{"compound": "[Ga(H2O)6]³⁺(aq) + C5HF6O2⁻(aq) ⇌ [Ga(C5HF6O2)(H2O)4]²⁺(aq) + 2 H2O", "system": "ligand, in any protonation state: hexafluoroacetylacetonate", "method": "ωB97M-V/SMD//B3LYP-D4 with 12 explicit outer waters", "remark": "this method missed its lab check; the method's mean absolute error on like measurements is 1.8 log units", "log K for binding at 25 °C": 0.8, "standard reaction Gibbs energy at 25 °C [kJ/mol]": -4.5}
{"compound": "the aqueous equilibrium [In(C3H2O4)(H2O)4]⁺ + C3H2O4²⁻ ⇌ [In(C3H2O4)2(H2O)2]⁻ + 2 H2O", "system": "ligand, in any protonation state: malonate", "method": "ωB97M-V/SMD//B3LYP-D4 with 12 explicit outer waters", "remark": "this method missed its lab check; the method's mean absolute error on like measurements is 1.8 log units", "log K for binding at 25 °C": 7.1, "standard reaction Gibbs energy at 25 °C [kJ/mol]": -40.3}
{"compound": "solution-phase binding step Cl⁻ + [PtCl3(H2O)]⁻ ⇄ [PtCl4]²⁻ + H2O (solvent: water)", "method": "PBE0-D3(BJ)/SMD//B3LYP-D4 with no outer waters", "remark": "the same calculation in ωB97M-V/SMD missed its lab check; the method's mean absolute error on like measurements is 8.8 log units", "log K for binding at 25 °C": 7.1}
{"compound": "reaction [Pd(H2O)4]²⁺ + C2H3N3 ⇌ [Pd(C2H3N3)(H2O)3]²⁺ + H2O in aqueous solution", "system": "ligand, in any protonation state: 1,2,4-triazole", "method": "r²SCAN-D4/SMD//B3LYP-D4 with 12 explicit outer waters", "remark": "the same calculation in ωB97M-V/SMD missed its lab check; the method's mean absolute error on like measurements is 1.9 log units; a structure keeps a stray imaginary mode", "log K for binding at 25 °C": 9.7}
{"compound": "reaction [Cu(C3H4N2)(H2O)5]²⁺ + C3H4N2 ⇌ [Cu(C3H4N2)2(H2O)4]²⁺ + H2O in aqueous solution", "system": "ligand, in any protonation state: pyrazole", "method": "r²SCAN-D4/SMD//B3LYP-D4 with no outer waters", "remark": "the same calculation in ωB97M-V/SMD missed its lab check; the method's mean absolute error on like measurements is 8.8 log units", "log K for binding at 25 °C": 3.7}
{"compound": "the aqueous equilibrium [Ru(H2O)6]³⁺ + C3H3N2⁻ ⇌ [Ru(C3H4N2)(OH)(H2O)4]²⁺ + H2O", "system": "ligand, in any protonation state: imidazole", "method": "PBE0-D3(BJ)/SMD//B3LYP-D4 with no outer waters", "remark": "the same calculation in ωB97M-V/SMD missed its lab check; the method's mean absolute error on like measurements is 8.8 log units", "log K for binding at 25 °C": 37.5}
{"compound": "reaction [Cu(H2O)6]²⁺ + C4H4NO2⁻ ⇌ [Cu(C4H4NO2)(H2O)4]⁺ + 2 H2O in aqueous solution", "system": "ligand, in any protonation state: succinimidate", "method": "ωB97M-V/SMD//B3LYP-D4 with no outer waters", "remark": "this method missed its lab check; the method's mean absolute error on like measurements is 8.1 log units", "log K for binding at 25 °C": 13.4, "standard reaction Gibbs energy at 25 °C [kJ/mol]": -76.3}
{"compound": "aqueous complex formation ([Zn(H2O)6]^2+ + C4H5NO4^2- = [Zn(C4H5NO4)(H2O)3] + 3 H2O)", "system": "ligand, in any protonation state: L-aspartate", "method": "LC-ωPBE-D3(BJ)/SMD//B3LYP-D4 with no outer waters", "remark": "the same calculation in ωB97M-V/SMD missed its lab check; the method's mean absolute error on like measurements is 8.8 log units", "log K for binding at 25 °C": 20.9}
{"compound": "displacement of H2O from [Ga(H2O)6]³⁺ by C3H4N2 to form [Ga(C3H4N2)(H2O)5]³⁺ in aqueous solution", "system": "ligand, in any protonation state: imidazole", "method": "LC-ωPBE-D3(BJ)/SMD//B3LYP-D4 with no outer waters", "remark": "the same calculation in ωB97M-V/SMD missed its lab check; the method's mean absolute error on like measurements is 8.8 log units", "log K for binding at 25 °C": 7.5}
{"compound": "complexation reaction [Ga(H2O)6]³⁺ + C4H4O5²⁻ = [Ga(C4H4O5)(H2O)3]⁺ + 3 H2O in water", "system": "ligand, in any protonation state: L-malate", "method": "ωB97M-V/SMD//B3LYP-D4 with 12 explicit outer waters", "remark": "this method missed its lab check; the method's mean absolute error on like measurements is 1.8 log units", "log K for binding at 25 °C": 8.3, "standard reaction Gibbs energy at 25 °C [kJ/mol]": -47.6}
{"compound": "[TiF3(H2O)3]+ + F- = [TiF4(H2O)2] + H2O (aqueous)", "method": "ωB97M-V/C-PCM//B3LYP-D4 with no outer waters", "remark": "the same calculation in ωB97M-V/SMD missed its lab check", "log K for binding at 25 °C": 29.4}
{"compound": "aqueous equilibrium [Sn(H2O)6]⁴⁺ + Cl⁻ ⇌ [SnCl(H2O)5]³⁺ + H2O", "method": "ωB97M-V/SMD//B3LYP-D4 with no outer waters", "remark": "this method missed its lab check; the method's mean absolute error on like measurements is 8.1 log units", "log K for binding at 25 °C": 21.7, "standard reaction Gibbs energy at 25 °C [kJ/mol]": -123.6}
{"compound": "the aqueous equilibrium [Ru(NH3)(H2O)5]²⁺ + NH3 ⇌ [Ru(NH3)2(H2O)4]²⁺ + H2O", "method": "ωB97M-V/SMD//B3LYP-D4 with 12 explicit outer waters", "remark": "this method missed its lab check; the method's mean absolute error on like measurements is 1.8 log units", "log K for binding at 25 °C": 8.6, "standard reaction Gibbs energy at 25 °C [kJ/mol]": -49.0}
{"compound": "displacement of one H2O from [Cu(NO3)(H2O)3] by NO3⁻ to yield [Cu(NO3)2(H2O)2]⁻ in water", "system": "ligand, in any protonation state: nitrate", "method": "r²SCAN-D4/SMD//B3LYP-D4 with 12 explicit outer waters", "remark": "the same calculation in ωB97M-V/SMD missed its lab check; the method's mean absolute error on like measurements is 1.9 log units", "log K for binding at 25 °C": 0.0}
{"compound": "aqueous ligand substitution [VOF4(H2O)]²⁻ + F⁻ → [VOF5]³⁻ + H2O", "method": "PBE0-D3(BJ)/SMD//B3LYP-D4 with 12 explicit outer waters", "remark": "the same calculation in ωB97M-V/SMD missed its lab check; the method's mean absolute error on like measurements is 2.2 log units", "log K for binding at 25 °C": -4.8}
{"compound": "binding of NO3⁻ to [Cu(H2O)4]⁺ in water to form [Cu(NO3)(H2O)3] and H2O", "system": "ligand, in any protonation state: nitrate", "method": "ωB97M-V/SMD//B3LYP-D4 with 12 explicit outer waters plus a DLPNO-CCSD(T) correction found without them", "remark": "the same calculation in ωB97M-V/SMD missed its lab check; the method's mean absolute error on like measurements is 2.3 log units", "log K for binding at 25 °C": 0.5}